Calculated properties

| compound | space group | functional | volume [Å³ per atom] |
|---|---|---|---|
| Sn<sub>4</sub>Bi<sub>2</sub>Sb | No. 166 | r2SCAN+rVV10 | 30.2 |
| Mg4IrSn | P-1 | r²SCAN | 22.0 |
| YCoSi | No. 139 | r²SCAN | 17.8 |
| AcGaTiO5 | C2/c | r²SCAN | 13.2 |
| PdAuV<sub>2</sub>S<sub>4</sub> | No. 164 | r²SCAN | 16.5 |
| Rb<sub>3</sub>NaZn<sub>2</sub>F<sub>9</sub> | No. 164 | r²SCAN | 14.4 |
| CeNbO<sub>4</sub>Cl | No. 12 | r²SCAN | 18.0 |
| PbCd<sub>3</sub>(CO<sub>3</sub>)<sub>4</sub> | No. 155 | r²SCAN | 12.5 |
| CeY2PuO8 | Pmmm | r2SCAN+U | 12.7 |
| Y<sub>2</sub>Ni<sub>6</sub>B | No. 225 | r²SCAN | 13.1 |
| ScRh<sub>8</sub> | No. 139 | r²SCAN | 14.3 |
| CsCuSnF6 | P312 | r²SCAN | 20.0 |